{"formula": "zirconium titanium cobalt silicide (ZrTi3Co4Si4)", "sg": "I4mm", "xc": "r2SCAN", "volume per atom [Å3/atom]": 13.6}
{"formula": "zirconium tantalum carbide (ZrTaC)", "sg": "P21/m", "xc": "vdW-DF2", "volume per atom [Å3/atom]": 16.2}
{"formula": "intermetallic ZrIr2Ni", "sg": "P4/mmm", "xc": "HSE12s", "volume per atom [Å3/atom]": 14.5}
{"formula": "Al2PAs", "sg": "Pmc21", "case": "uniaxial [100] strain of +1.5%, laterally clamped", "xc": "PBEsol", "strain-induced change in total energy [meV atom⁻¹]": 2.035, "uniaxial normal stress (compression negative) [GPa]": 2.036}
{"formula": "silver magnesium aluminum oxide (AgMg2AlO4)", "sg": "I-42m", "xc": "HSE06", "calculated min. direct gap [eV]": 3.546, "reciprocal of the direction-averaged inverse hole effective mass [m_0]": 1.815}
{"formula": "Li2SrSnTe2Se2", "sg": "Fmm2", "xc": "r2SCAN", "reciprocal of the direction-averaged inverse hole effective mass [m_0]": 0.620, "highest zone-center phonon frequency of the computed cell [1/cm]": 335.8, "excess enthalpy over a mechanical mixture of I-42m Li2SrSnSe4 and I-42m Li2SrSnTe4 [meV atom⁻¹]": 16.73}
{"formula": "CaAgCu4", "sg": "F-43m", "xc": "WC", "calculated Eg [eV]": 0.00}
{"formula": "YNiAs", "sg": "P63/mmc", "xc": "MACE-MPA-0 (machine-learned potential)", "softest optical mode frequency at q = 0 (negative if unstable) [1/cm]": 85.39}
{"formula": "Y4In2O", "sg": "I4/mmm", "xc": "r2SCAN", "volume per atom [Å3/atom]": 25.2}
{"formula": "beryllium mercury manganese telluride (BeHgMnTe3)", "sg": "Imm2", "xc": "revPBE0", "remark": "not the ground state; without LO-TO splitting", "highest-frequency Γ mode without LO–TO splitting [1/cm]": 434}
{"formula": "sodium lithium cadmium oxide (NaLiCd3O4)", "sg": "Cm", "xc": "r2SCAN", "softest optical mode frequency at q = 0 (negative if unstable) [1/cm]": 60.69}
{"formula": "intermetallic NbNi", "sg": "P4/nmm", "xc": "r2SCAN", "formation energy per atom [eV atom⁻¹]": -0.14, "experimental value": "NbNi (phase not stated): formation enthalpy = -45.2 kJ/mol"}
{"formula": "CuPt-ordered Ga2AsSb", "sg": "R3m", "case": "+1.5% biaxial strain in the (0001) plane", "xc": "LDA", "density of states within about 0.2 eV of the Fermi energy [states/eV per atom]": 0.036, "strain-induced change in total energy [meV atom⁻¹]": 4.849, "⟨σ∥⟩ (tension positive) [GPa]": 1.974}
{"formula": "rubidium sodium zinc fluoride (Rb2NaZnF6)", "sg": "Fm-3m", "xc": "SevenNet-0 (machine-learned potential)", "formation energy per atom [eV atom⁻¹]": -2.41}
{"formula": "intermetallic ZrTiW4Mo6", "sg": "C2/m", "xc": "HSE06", "volume per atom [Å3/atom]": 15.9}
{"formula": "MgCd3S2Se2", "sg": "R3m", "xc": "PBEsol", "softest optical mode frequency at q = 0 (negative if unstable) [1/cm]": 28.59}